CrSnSbO₆(111) slab (space group P4₂nm, no. 102)
functional: r²SCAN+U
remark: may be polar
surface energy σ: 1.7 J/m2

HfIrCu (space group Cmcm), (130) surface
functional: DFT (r2SCAN)
surface energy σ: 2.1 J/m2

NaCaMnO₄ (space group Cmcm, no. 63)
functional: r²SCAN+U
calculated minimum vertical gap between the valence and conduction bands: 2.33 eV

SrZrN2 (space group R-3m)
functional: r²SCAN, averaged at 300 K, over all directions
average effective mass of holes: 0.55 mₑ

LiAg3Ta12O32 (space group P222)
functional: hybrid DFT (HSE06)
magnetic moment: 0.0 Bohr magnetons per atom

Ag₇Cu(P₂O₇)₄ (space group C2, no. 5)
functional: DFT (r2SCAN)
largest atomic magnetic moment: 0.71 Bohr magnetons
μ_0M: 0.00 T

TaPd₂₃Sb₁₂Te₁₂ (space group R3, no. 146)
functional: DFT (r2SCAN)
modulus of rigidity (G): 27 GPa
Young modulus: 76 GPa

NaPt₃O₆ (space group Cmmm, no. 65)
functional: DFT (r2SCAN)
bulk elastic modulus: 188 GPa